LaFePtGe2 (lanthanum iron platinum germanide) in No. 119 by PBE → net magnetic moment 0.5 μB per atom